Computed values

With HSE06 ΔSCF on r²SCAN geometries, we obtain for interstitial Ir in monoclinic HfO2 (P21/c) (charge +3, atom: O with 1 Ir at 2.05 Å and 3 Hf at 2.13 to 2.22 Å, 2.0 Å from the defect) (remark: such values missed their lab check) an O 1s binding energy shift with respect to the corresponding site in the pristine bulk of 1.58 eV and an O 1s binding energy minus its site-averaged value in the defect-free lattice of 1.32 eV. With HSE06 ΔSCF on r²SCAN+rVV10 geometries, we obtain for an O atom (in CH4InO; bonded to H and In; accepting an H bond from O) of the adsorbed product of the step O-InMe2* + H2O → O-InMe(OH)* + CH4 (earlier: InMe3 binds at O-H and loses Me as CH4) on α-cristobalite SiO₂ (101) with silanol number αOH = 4.9 nm⁻² (single silanols) (coverage 0.61 per nm²) (remark: not checked against measurements; the product may have lower forms) a shift in O 1s core ionisation energy relative to oxygen attached to 2 H in H₂O gas of -2.56 eV. With HSE06 ΔSCF on r²SCAN geometries, we obtain for a vacancy on the O sublattice in tetragonal GeO₂ (charge +2, atom: O with 3 Ge at 1.82 to 2.14 Å, 2.2 Å from the defect) (remark: such values missed their lab check) an O 1s core-level shift relative to the perfect crystal of 1.21 eV. With r²SCAN ΔSCF, we obtain for an O atom (neighbours Zn at 1.95 Å (which has 5 O), In at 2.10 Å (6 O), In at 2.10 Å (5 O); H at 2.25 Å; 2.25 Å from the defect) at an O vacancy holding one H (charge -1; as H on metal; the missing O was bonded to 3 In and 1 Zn; nearest metals Zn at 1.6 Å, In at 1.9 Å, In at 2.4 Å, In at 2.4 Å and Ga at 3.5 Å) in a-InGaZnO₄ (remark: not checked against measurements; a learned potential made the glass; metals trap two of the electrons, and in HSE06 such forms are almost never as stable as charge +1; without the cell's charged background, about 0.2 eV higher per unit of positive charge) an EB(O 1s) − ⟨EB(O 1s, defect-free film)⟩ of -0.93 eV. Calculations on an O atom (neighbours Ga at 1.89 Å (which has 4 O), In at 2.29 Å (5 O), In at 2.34 Å (5 O), In at 2.36 Å (6 O)) in amorphous In-Ga oxide (In:Ga = 3:1) (defect-free, quenched sample 2) with HSE06 ΔSCF on r²SCAN geometries (remark: not checked against measurements; a learned potential made the glass) yield an EB(O 1s) − ⟨EB(O 1s, defect-free film)⟩ of 0.04 eV. Calculations on an O atom (neighbours Zn at 1.91 Å (which has 4 O), In at 2.07 Å (5 O), In at 2.18 Å (6 O); 2.35 Å from the defect) at an O vacancy holding one H (charge +1; as H on metal; the missing O was bonded to 2 In, 1 Ga and 1 Zn; nearest metals In at 2.0 Å, In at 2.2 Å, Zn at 2.5 Å, Ga at 2.8 Å and Zn at 3.6 Å) in amorphous multicomponent oxide with In, Ga and Zn cations in a mole ratio of 5:1:3 with HSE06 ΔSCF on r²SCAN geometries (remark: not checked against measurements; a learned potential made the glass; the structure isn't a minimum in HSE06; without the cell's charged background, about 0.2 eV higher per unit of positive charge) yield an EB(O 1s) − ⟨EB(O 1s, defect-free film)⟩ of -0.46 eV. Calculations on an O atom (bonded to 1 H at 0.98 Å and 2 Si at 1.77 to 1.78 Å; bonded to the added H; 5.8 Å into the amorphous SiO2 from the interface) at interstitial H (charge +1; 5.7 Å into the amorphous SiO2 from the interface) in a stack of HfO₂ on SiO₂ (both amorphous) with PBEsol ΔSCF on HSE06 geometries (remark: atoms' shifts narrowly missed their lab check; one small model of the interface) yield an O 1s core-level shift relative to the same atom in the defect-free structure of 3.50 eV, an O 1s ΔBE, initial-state part (with defect minus without, same atom) of 3.36 eV and a screening part of the defect-induced O 1s core-level shift (same atom, with vs. without the defect) of 0.14 eV. Calculations on an O atom (of a hydroxyl; neighbours Ga at 1.94 Å (which has 4 O), In at 2.23 Å (6 O), In at 2.36 Å (6 O); H at 0.984 Å; 0.98 Å from the defect) at interstitial H (charge -1; as a hydroxyl; nearest metals Ga at 2.6 Å, In at 2.6 Å, Ga at 2.6 Å, In at 2.7 Å and Ga at 3.1 Å) in amorphous multicomponent oxide with In, Ga and Zn cations in a mole ratio of 2:2:1 with r²SCAN ΔSCF (remark: a learned potential made the glass; it may ionize in a larger cell; metals trap two of the electrons, and in HSE06 such forms are almost never as stable as charge +1; without the cell's charged background, about 0.2 eV higher per unit of positive charge) yield an EB(O 1s) − ⟨EB(O 1s, defect-free film)⟩ of 2.14 eV. Calculations on an O atom (bonded to 3 Si at 1.77 to 1.80 Å; 0.2 Å from the defect's centre; 3.6 Å into the amorphous Si4O5N2 from the interface) at an N vacancy (charge +1; 3.7 Å into the amorphous Si4O5N2 from the interface) in a stack of Si4O5N2 on Si(001) with r²SCAN ΔSCF on HSE06 geometries (remark: atoms' shifts narrowly missed their lab check; one small model of the interface; atoms move off their sites) yield an O 1s core-electron binding energy shift (ΔCEBE), zeroed at the interior average of the amorphous Si₄O₅N₂ film without the defect of 2.77 eV. With r²SCAN ΔSCF, we obtain for an O atom (neighbours Zn at 1.97 Å (which has 4 O), Zn at 2.04 Å (5 O), In at 2.11 Å (5 O), In at 2.18 Å (6 O)) in amorphous multicomponent oxide with In, Ga and Zn cations in a mole ratio of 2:1:2 (defect-free, quenched sample 4) (remark: not checked against measurements; a learned potential made the glass) an EB(O 1s) − ⟨EB(O 1s, defect-free film)⟩ of 0.15 eV. Calculations on Hg incorporated on the Zr sublattice in monoclinic ZrO₂ (charge -2, atom: O with 2 Zr at 1.97 to 2.08 Å and 1 Hg at 2.22 Å, 2.2 Å from the defect) with PBEsol ΔSCF on r²SCAN geometries (remark: such values missed their lab check) yield an O 1s binding energy shift with respect to the corresponding site in the pristine bulk of -0.76 eV and an O 1s binding energy minus its site-averaged value in the defect-free lattice of -0.98 eV. With HSE06 ΔSCF on r²SCAN geometries, we obtain for an O atom (neighbours Ga at 1.84 Å (which has 4 O), Zn at 1.95 Å (4 O), In at 2.19 Å (6 O); 3.5 Å from the defect) at an O vacancy holding one H (charge -1; as H on metal; the missing O was bonded to 1 In, 1 Ga and 2 Zn; nearest metals In at 1.9 Å, Ga at 1.9 Å, Zn at 2.4 Å, Zn at 2.4 Å and Zn at 3.4 Å) in amorphous multicomponent oxide with In, Ga and Zn cations in a mole ratio of 2:1:3 (remark: not checked against measurements; a learned potential made the glass; it may ionize in a larger cell; metals trap two of the electrons, and in HSE06 such forms are almost never as stable as charge +1; without the cell's charged background, about 0.2 eV higher per unit of positive charge) an EB(O 1s) − ⟨EB(O 1s, defect-free film)⟩ of -0.10 eV. With LAK ΔSCF on r²SCAN geometries, we obtain for an O atom (bonded to 3 Al at 1.78 to 1.88 Å; 5.2 Å into the amorphous Al2O3 from the electrode's outer plane) in a stack of a-Al₂O₃ with W(110) top and bottom electrodes (remark: atoms' shifts narrowly missed their lab check; one small model of the interface; the stack has a lower, rebuilt form; the shift's zero is unsure by a few tenths of an eV) an O 1s binding energy shift relative to the average in amorphous Al₂O₃ at 3 to 5.5 Å from the metal of 0.67 eV. With r²SCAN ΔSCF, we obtain for an O atom (neighbours Zn at 1.88 Å (which has 3 O), Zn at 1.94 Å (3 O), Zn at 1.94 Å (4 O), Zn at 2.07 Å (5 O); 2.75 Å from the defect) at an O vacancy holding one H (charge +1; as H on metal; the missing O was bonded to 2 In and 1 Zn; nearest metals Zn at 1.8 Å, In at 2.1 Å, Zn at 2.7 Å, In at 2.7 Å and Zn at 2.9 Å) in amorphous In-Zn-O with In:Zn = 1:3 (remark: not checked against measurements; a learned potential made the glass; includes a lasting rearrangement of the glass; without the cell's charged background, about 0.2 eV higher per unit of positive charge) an EB(O 1s) − ⟨EB(O 1s, defect-free film)⟩ of 0.38 eV. With HSE06 ΔSCF on r²SCAN geometries, we obtain for an O atom (of a hydroxyl; neighbours Ga at 1.97 Å (which has 5 O), Zn at 2.04 Å (5 O); H at 0.974 Å; 0.97 Å from the defect) at interstitial H (charge -1; as a hydroxyl; nearest metals Ga at 2.4 Å, Zn at 2.4 Å, Ga at 2.7 Å, Ga at 2.8 Å and Ga at 2.8 Å) in amorphous Ga-Zn-O with Ga:Zn = 1:1 (remark: a learned potential made the glass; metals trap two of the electrons, and in HSE06 such forms are almost never as stable as charge +1; includes a lasting rearrangement of the glass; without the cell's charged background, about 0.2 eV higher per unit of positive charge) an EB(O 1s) − ⟨EB(O 1s, defect-free film)⟩ of 0.67 eV. Calculations on an O atom (bonded to 2 Si at 1.61 to 1.62 Å with an angle of 136°; 5.3 Å into the amorphous SiO2 from the interface) in a stack of SiO₂ film on the Si(001) substrate in model 3 with PBEsol ΔSCF on HSE06 geometries (remark: atoms' shifts narrowly missed their lab check; one small model of the interface) yield an O 1s binding energy shift relative to the average inside the amorphous SiO₂ of -0.04 eV, an initial-state (IS) term of the O 1s core-level shift (CLS) with the mean line inside the amorphous SiO₂ taken as zero of -0.04 eV and a final-state contribution to the O 1s core-level shift relative to the mean line inside the amorphous SiO₂ of 0.00 eV. With r²SCAN ΔSCF on HSE06 geometries, we obtain for an O atom (bonded to 1 C at 1.47 Å and 1 Si at 1.65 Å with an angle of 128°; 1.2 Å into the amorphous SiO2 from the interface) in a stack of 4H-SiC(1-100)/SiO₂ interface structure (remark: atoms' shifts narrowly missed their lab check; one small model of the interface) an O 1s binding energy shift relative to the average inside the amorphous SiO₂ of -0.35 eV. Calculations on H in an interstitial position next to an O self-interstitial in bixbyite In₂O₃ (Ia-3) (charge +1, atom: O with 1 H at 1.03 Å, 4 In at 2.23 to 2.41 Å and 1 O at 2.42 Å, 1.0 Å from the defect) with PBEsol ΔSCF on r²SCAN geometries (remark: such values missed their lab check) yield an O 1s core-level shift relative to the perfect crystal of 1.59 eV. With PBEsol ΔSCF on HSE06+D3(BJ) geometries, we obtain for an O atom (bonded to 2 Al at 1.71 to 1.75 Å with an angle of 133°; 6.0 Å into the amorphous Al2O3 from the interface) in a stack of amorphous Al2O3 on monolayer WSe2 (remark: atoms' shifts narrowly missed their lab check; one small model of the interface) an O 1s binding energy shift relative to the average inside the amorphous Al₂O₃ of -1.43 eV, an initial-state (IS) term of the O 1s core-level shift (CLS) with the mean line inside the amorphous Al₂O₃ taken as zero of -1.19 eV and a final-state contribution to the O 1s core-level shift relative to the mean line inside the amorphous Al₂O₃ of -0.24 eV. With PBEsol ΔSCF on r²SCAN+rVV10 geometries, we obtain for an O atom (bonded to H and O) of intact adsorbed H2O2 on bare C54-TiSi2(001) (coverage 0.64 per nm²) (remark: not checked against measurements; the thin slab distorts; the surface is metastable, as it has a lower form; at best metastable, as a reacted form is lower) an O 1s binding energy shift vs. O bound to H and O in gaseous H₂O₂, after adding the work function of the adsorbate-free surface of -5.77 eV. With LAK ΔSCF on r²SCAN geometries, we obtain for an O atom (neighbours Ga at 1.82 Å (which has 4 O), Zn at 1.94 Å (4 O), Zn at 1.98 Å (4 O); 2.89 Å from the defect) at an O vacancy (charge +2; the missing O was bonded to 3 Ga; nearest metals Ga at 2.3 Å, Ga at 2.6 Å, Ga at 2.8 Å, Ga at 2.8 Å and Zn at 2.9 Å) in amorphous multicomponent oxide with In, Ga and Zn cations in a mole ratio of 1:3:2 (remark: not checked against measurements; a learned potential made the glass; without the cell's charged background, about 0.2 eV higher per unit of positive charge) an EB(O 1s) − ⟨EB(O 1s, defect-free film)⟩ of 0.15 eV. Calculations on an O atom (bonded to 2 Si at 1.67 Å and 1 La at 2.76 Å; 2.5 Å into the amorphous SiO2 from the interface) in a stack of La₂O₃ on SiO₂ (both amorphous) with PBEsol ΔSCF on HSE06 geometries (remark: atoms' shifts narrowly missed their lab check; one small model of the interface; includes this model's interface dipole) yield an O 1s binding energy shift relative to the average inside the amorphous La₂O₃ of 4.00 eV, an initial-state (IS) term of the O 1s core-level shift (CLS) with the mean line inside the amorphous La₂O₃ taken as zero of 2.25 eV and a final-state contribution to the O 1s core-level shift relative to the mean line inside the amorphous La₂O₃ of 1.75 eV. With HSE06 ΔSCF on r²SCAN geometries, we obtain for an O atom (neighbours Ga at 1.83 Å (which has 4 O), Zn at 1.92 Å (4 O), Zn at 1.98 Å (3 O); 2.83 Å from the defect) at interstitial H (charge -1; as H on metal; nearest metals Zn at 1.6 Å, In at 2.0 Å, In at 2.4 Å, Zn at 2.8 Å and Ga at 3.7 Å) in amorphous multicomponent oxide with In, Ga and Zn cations in a mole ratio of 2:1:1 (remark: not checked against measurements; a learned potential made the glass; usually not the lowest form at this charge; includes a lasting rearrangement of the glass; without the cell's charged background, about 0.2 eV higher per unit of positive charge) an EB(O 1s) − ⟨EB(O 1s, defect-free film)⟩ of -0.41 eV. Calculations on an O atom (of a hydroxyl; neighbours Zn at 1.98 Å (which has 3 O), Zn at 2.05 Å (5 O), Ga at 2.26 Å (4 O); H at 1.033 Å; 1.03 Å from the defect) at interstitial H (charge -1; as a hydroxyl; nearest metals Zn at 2.3 Å, Zn at 2.4 Å, Ga at 2.6 Å, Ga at 2.6 Å and Ga at 2.9 Å) in amorphous Ga-Zn oxide (Ga:Zn = 1:2) with HSE06 ΔSCF on r²SCAN geometries (remark: a learned potential made the glass; metals trap two of the electrons, and in HSE06 such forms are almost never as stable as charge +1; without the cell's charged background, about 0.2 eV higher per unit of positive charge) yield an EB(O 1s) − ⟨EB(O 1s, defect-free film)⟩ of -0.01 eV. Calculations on an O atom (of a hydroxyl; neighbours Zn at 1.98 Å (which has 5 O), Zn at 2.11 Å (4 O), In at 2.28 Å (5 O); H at 0.994 Å; 0.99 Å from the defect) at an O vacancy holding two H (charge +2; as one H on metal and a hydroxyl; the missing O was bonded to 2 In, 1 Ga and 1 Zn; nearest metals In at 2.1 Å, Zn at 2.2 Å, In at 2.2 Å, Ga at 2.4 Å and Ga at 3.7 Å) in amorphous multicomponent oxide with In, Ga and Zn cations in a mole ratio of 10:1:1 with r²SCAN ΔSCF (remark: a learned potential made the glass; without the cell's charged background, about 0.2 eV higher per unit of positive charge) yield an EB(O 1s) − ⟨EB(O 1s, defect-free film)⟩ of 1.18 eV. Calculations on Al on Hf's site next to a vacancy of O in HfZrO4 (Pc) (polar orthorhombic phase, Hf and Zr in alternate (001) planes, charge +1, on the O site with 2 Hf at 2.04 to 2.13 Å and 1 Zr at 2.17 Å, atom: O with 1 Al at 1.90 Å, 1 Hf at 2.10 Å and 1 Zr at 2.23 Å, 1.9 Å from the defect) with HSE06 ΔSCF on r²SCAN geometries (remark: such values missed their lab check) yield an O 1s binding energy shift with respect to the corresponding site in the pristine bulk of 0.41 eV and an O 1s binding energy minus its site-averaged value in the defect-free lattice of 0.17 eV. Calculations on an O atom (bonded to 3 Mo of the surface; one of 2 alike) of reacted RuO4 (split into ORu (on Mo) and 3 × O (on Mo)) on bare Mo(110) (coverage 0.89 per nm²) with RPBE ΔSCF on r²SCAN+rVV10 geometries (remark: not checked against measurements; other products may be lower) yield a BE(O 1s) + Φ(adsorbate-free surface) − BE(O 1s, O bonded to Ru in RuO₄ gas) of -4.48 eV. Calculations on an O atom (bonded to C, and to Si of the surface) of intact adsorbed CF3COOH on bare Si(100) slab with p(2×2) dimer buckling (coverage 0.85 per nm²) with HSE06 ΔSCF on r²SCAN+rVV10 geometries (remark: not checked against measurements; at best metastable, as a reacted form is lower) yield an O 1s BE shift (reference: O attached to C in CF₃COOH vapor) of -2.98 eV. With r²SCAN ΔSCF on HSE06 geometries, we obtain for an O atom (bonded to 2 Al at 1.77 to 1.83 Å and 1 Zr at 2.15 Å; 0.1 Å into the amorphous Al2O3 from the interface) in a stack of ZrO₂ on Al₂O₃ (both amorphous) (remark: atoms' shifts narrowly missed their lab check; one small model of the interface; includes this model's interface dipole) an O 1s binding energy shift relative to the average inside the amorphous ZrO₂ of 0.85 eV. Calculations on an O atom (bonded to H and C, and to Cu of the surface; donating an H bond to O) of intact adsorbed hexafluoroacetylacetone (enol) on adsorbate-free Cu(111) (coverage 1.14 per nm²) with r²SCAN ΔSCF on r²SCAN+rVV10 geometries (remark: not checked against measurements) yield a core-level O 1s binding-energy shift (relative to O bonded to H and C in gaseous Hhfac, after adding the adsorbate-free surface's work function) of -3.26 eV, an initial-state part of the O 1s shift (relative to O bonded to H and C in gaseous Hhfac, after adding the adsorbate-free surface's work function) of -0.58 eV and a final-state (screening) part of the O 1s shift (relative to O bonded to H and C in gaseous Hhfac, after adding the adsorbate-free surface's work function) of -2.68 eV. With HSE06 ΔSCF on r²SCAN geometries, we obtain for an O atom (neighbours In at 2.17 Å (which has 6 O), In at 2.18 Å (6 O), In at 2.20 Å (5 O), In at 2.24 Å (4 O); 3.14 Å from the defect) at an O vacancy holding one H (charge -1; as H on metal; the missing O was bonded to 4 In; nearest metals In at 2.1 Å, In at 2.3 Å, In at 2.3 Å, In at 2.6 Å and Ga at 3.1 Å) in amorphous In-Ga-O with In:Ga = 1:1 (remark: not checked against measurements; a learned potential made the glass; it may ionize in a larger cell; metals trap two of the electrons, and in HSE06 such forms are almost never as stable as charge +1; without the cell's charged background, about 0.2 eV higher per unit of positive charge) an EB(O 1s) − ⟨EB(O 1s, defect-free film)⟩ of 0.01 eV. Calculations on Au incorporated on the Sn sublattice in rutile SnO₂ (P4₂/mnm) (charge +1, atom: O with 1 Au at 2.02 Å and 2 Sn at 2.09 to 2.11 Å, 2.0 Å from the defect) with HSE06 ΔSCF on r²SCAN geometries (remark: such values missed their lab check) yield an O 1s core-level shift relative to the perfect crystal of 0.73 eV.